Computed values

SbN2F5 (Immm, #71); rev-vdW-DF2 (remark: doubtful: two programs disagree under rev-vdW-DF2); volume 16.9 Å³ per atom
La6InGe2 (P-62m); r2SCAN+SOC; volume 31.0 Å³ per atom
PtNiPb2O6 (R3, #146); DFT-r2SCAN; formation energy -0.96 eV atom⁻¹
SrLaN (P4/nmm, #129); optB88-vdW; formation energy -1.02 eV atom⁻¹
AlBSb2 (R3m, #160), +0.75% isotropic strain within the (10-10) plane; DFT-r2SCAN; volume 24.0 Å³ per atom
Ta2RuAl3 (P63/mmc, #194); optB88-vdW; density of states within about 0.4 eV of the Fermi energy 0.650 states/eV per atom
Sc5Co4Si (P4/mmm, #123); DFT-r2SCAN; calculated band gap E_g 0.00 eV
ordered Ga0.8Al0.2Sb (Cm, #8), -0.8% isotropic strain within the (11-20) plane; PET-MAD-S 1.6 (machine-learned potential); volume 28.7 Å³ per atom
Cd5HgS3TeSe2 (Cm, #8); SevenNet-0 (machine-learned potential); volume 29.2 Å³ per atom
La2PtCuAl4 (Amm2); DFT-PBEsol; frequency of the lowest Γ-point optical mode (negative values denote imaginary frequencies) 88.69 cm^-1
AgCuGa2Te3Se (P1), P1 order with 67% unlike pairs; DFT-r2SCAN; calculated band gap E_g 0.61 eV
Ag7Al (Pmmm, #47); DFT (LDA); density of states within about 0.2 eV of the Fermi energy 0.276 states/eV per atom
Rh2Al2Sn (P-3m1); r2SCAN+SOC; volume 16.7 Å³ per atom
HgN6 (P21/c, #14), (100) in-plane biaxial strain of +1.5%, no out-of-plane cell relaxation; rev-vdW-DF2; calculated direct band gap 2.467 eV
ordered BBr1.5I1.5 (Pm, #6), under 8 GPa; HSE06+BSE; binding energy of the lowest zero-momentum exciton 0.532 eV
Mn3Co3Ni2 (Immm, #71), +3% isotropic strain within the (100) plane; DFT-HSE06; calculated band gap E_g 0.00 eV
LaMnAl6 (P4/mmm, #123), ↑↓↑↓ spin stacking of (100) planes; DFT-HSE06; magnetization M 0.00 μ_B/atom
Ce2PdIn8 (P4/mmm), +1.5% uniaxial strain along [100]; DFT-PBEsol; magnetization M 0.11 μ_B/atom
MgCa (Pm-3m, #221); HSE12+SOC; v_L (polycrystal) 5.229 km/s; aggregate shear-wave velocity V_S 3.008 km/s; θ_D from elastic constants 314.2 K
IrPt4 (Immm, #71); DFT-PBEsol; D_calc 21.79 g/cm^3; mean distance to the closest neighbouring atom 2.726 Å; lattice constant a 2.766 Å; cell length b 3.882 Å; lattice constant c 13.80 Å; average Pt-site bond length (12 nearest neighbors) 2.760 Å
Ti2Ru (P-3m1, #164); DFT-HSE06; density of states within about 0.2 eV of the Fermi energy 0.420 states/eV per atom; degree of spin polarisation around E_F 20.31 %; maximum atom-resolved spin moment 1.427 μ_B
SmSI (R-3m); rev-vdW-DF2; calculated band gap E_g 0.00 eV
Ge2HgS2Te (P-3m1, #164), under 3 GPa; DFT-r2SCAN; lattice constant a 3.954 Å; lattice constant c 9.483 Å; D_calc 6.954 g/cm^3; mean distance to the closest neighbouring atom 2.724 Å; shortest S nearest-neighbour distance 2.669 Å; largest S–ligand distance in the first coordination shell 2.773 Å
K2In (P6/mmm); DFT-r2SCAN; D_calc 2.693 g/cm^3; lattice constant a 6.250 Å; lattice constant c 3.518 Å; average In-site bond length (14 nearest neighbors) 3.943 Å